formula & space group & case & functional & remark & result \\
\hline
Na$_{2}$LiCoH$_{6}$ & P-3m1 & (11-20) surface, d$_{slab}$ = 7.5 Å & r2SCAN & - & electron affinity 2.7 eV \\
Sn$_{2}$Ge$_{3}$ & C2/m & Sb on the Ge site (Sb$_{Ge}$) (site 2 of 3), site fraction 1/18 & AM05 & doubtful: it includes the strain energy of another functional's geometry & substitution energy 0.3 eV \\
Ba$_{2}$Zr$_{2}$O$_{5}$ & P4/mmm & Sr on the Ba site (Sr$_{Ba}$) (8-fold site), site fraction 1/8 & HSE06 & - & calculated widest gap near the Fermi level 2.613 eV \\
gamma-Nb4N3 & I4/mmm & Mg substituting for Nb (4-fold site), 1 in 20 & HSE06 & - & density of states within about 0.4 eV of the Fermi level 0.297 states/eV per atom \\
NaIn$_{2}$I$_{3}$ & Immm & (001) surface, d$_{slab}$ = 7.2 Å & r2SCAN & - & electron affinity 3.4 eV \\
PdAuIn$_{4}$ & P4/mmm & (101) surface, d$_{slab}$ = 3.7 Å & HSE06 & doubtful: it includes the strain energy of another functional's geometry & surface energy 0.6 J/m2 \\
HgZn$_{6}$Te$_{7}$ & P1 & - & r2SCAN & - & lattice constant a 4.363 Å; lattice constant b 7.560 Å; lattice constant c 13.12 Å \\
KCaCl$_{3}$ & Cmcm & Na on the Ca site (Na$_{Ca}$), site fraction 1/6 & DD-r2SCANH & - & net spin moment of the cell 1 μB; largest spin moment on one atom 0.187 μB \\
ZrIr$_{2}$Zn & Fm-3m & - & r2SCAN & - & density of states within about 0.4 eV of the Fermi level 0.182 states/eV per atom \\
Ti$_{4}$InBiN$_{2}$ & P-6m2 & - & PET-OMAD-S (machine-learned potential) & without LO-TO splitting & highest zone-center phonon frequency 556 cm-1 \\
LaPt2Au2 & Immm & - & HSE06 & - & volume 20 Å³/atom \\
CaTlSbCl$_{6}$ & P312 & neutral Cl-site vacancy (V$_{Cl}$), calculated in a cell of 27 atoms & r2SCAN & - & mean outward shift of the defect site's first shell of neighbours -0.011 Å; largest shift of a host atom 0.310 Å \\
Mg8Si3Ge & Pm-3m & - & r2SCAN & - & bulk modulus 59 GPa \\
Zn5S2SeTe2 & I-4m2 & (100) surface, 8.1 Å film & r2SCAN & - & surface energy 0.4 J/m2 \\
Ca$_{2}$Pt$_{3}$AuGe$_{4}$ & P-4m2 & neutral Ge-site vacancy (V$_{Ge}$) (site 2 of 3), calculated in a cell of 30 atoms & PBEsol & - & density of states within about 0.4 eV of the Fermi level 0.438 states/eV per atom \\
Fe$_{4}$Co$_{3}$Pd & I4/mmm & (100) surface, d$_{slab}$ = 5.8 Å & r2SCAN & - & surface energy 2.2 J/m2 \\
HgZn$_{3}$S$_{2}$Te$_{2}$ & Cm & - & PBEsol & - & lattice constant a 7.102 Å; lattice constant b 4.108 Å; lattice constant c 13.85 Å; density 5.977 g/cm³; mean distance to the nearest neighbour 2.453 Å; mean distance from Hg to its 4 nearest neighbours 2.743 Å \\
SrTl & - & (110) film, t ≈ 8 Å, outermost Sr atoms replaced with Ba & PBEsol & - & work function 2.9 eV \\
Ta$_{5}$Mo & Cmmm & - & PET-OMAD-S (machine-learned potential) & - & formation energy -0.1 eV/atom \\
HgZn$_{4}$Te$_{5}$ & Imm2 & - & Stillinger-Weber (force field) & - & shear modulus (Hill average) 18.95 GPa; Young's modulus (Hill average) 50.53 GPa; Poisson's ratio (Hill average) 0.333; longitudinal speed of sound in a polycrystal 3.489 km/s; transverse speed of sound in a polycrystal 1.746 km/s; elastic Debye temperature 189.0 K \\
La$_{4}$PtPd$_{3}$ & Pmm2 & - & PET-OMat-S (machine-learned potential) & - & shear modulus (Hill average) 13.92 GPa; Young's modulus (Hill average) 39.05 GPa; Poisson's ratio (Hill average) 0.402; longitudinal speed of sound in a polycrystal 3.145 km/s; transverse speed of sound in a polycrystal 1.271 km/s; elastic Debye temperature 145.1 K \\
CsBH$_{4}$ & F-43m & (001) surface, d$_{slab}$ = 14.4 Å & HISS & - & electron affinity 0.6 eV \\
V2W3CN4 & P3m1 & neutral V-on-W antisite (site 3 of 3), 40-atom cell & r2SCAN & - & mean outward shift of the defect site's first shell of neighbours -0.022 Å; largest shift of a host atom 0.043 Å \\
NaO$_{4}$I & C2/c & (001) surface, d$_{slab}$ = 5.9 Å & revTPSS & - & calculated smallest direct gap 2.824 eV \\